Computed values

## reactant-side complex (gas-phase silylation, WOF4 + SiH2Cl2 → WO(SiHCl2)F3 + HF), calculated as a singlet
ωB97X-D3(BJ) results
W–F distance (bond broken in the reaction): 1.87 Å
Mayer bond index of the W-F bond that the reaction cleaves: 0.93
H–Si distance (bond broken in the reaction): 1.47 Å
Mayer bond index of the H-Si bond that the reaction cleaves: 0.95
separation of the tungsten and silicon atoms between which the reaction forms a bond: 3.84 Å
W-Si Mayer bond order (bond formed by the reaction): 0.00

## W(CH3O)2F4 + CH3OH → W(CH3O)3F3 + HF TS (protolysis, gas phase), on the singlet surface
ωB97X-D3(BJ) results
distance between the W and F atoms of the bond being broken: 2.43 Å
Mayer bond order of the breaking W–F bond: 0.32
distance between the H and O atoms of the bond being broken: 1.26 Å
Mayer bond order of the breaking H–O bond: 0.38
incipient W–O bond distance: 2.06 Å
forming-bond W-O Mayer BO: 0.74

## the transition state of the gas-phase ligand exchange WOF4 + SiCl(CH3)3 → WOClF3 + SiF(CH3)3, singlet path
ωB97X-D3(BJ) results
distance between the W and F atoms of the bond being broken: 2.09 Å
Mayer bond order of the breaking W–F bond: 0.42
distance between the Si and Cl atoms of the bond being broken: 2.46 Å
Mayer bond order of the breaking Si–Cl bond: 0.50
incipient W–Cl bond distance: 2.42 Å
forming-bond W-Cl Mayer BO: 0.68

## the gas-phase protolysis WO(NH2)3F + NH3 → WO(NH2)4 + HF
ωB97X-D3(BJ) results
R_W–F (reacting bond in reactant 1): 1.97 Å
Mayer bond order (MBO) of the reactive W–F bond in the first reactant: 0.73
Hirshfeld atomic charge on tungsten in reactant 1: 0.78 e
length of the reacting H–N bond in the second reactant: 1.01 Å
Mayer's bond order for the reacting hydrogen-nitrogen bond in the second-listed reactant: 1.00